crystal  symmetry  system  method  bulk modulus B_0 [GPa]
TiTaFePt  F-43m  on the lattice of TiTaFeCo  DFT-r2SCAN  309
cubic InLiNbRh  F-43m  -  MACE-MPA-0 (machine-learned potential)  154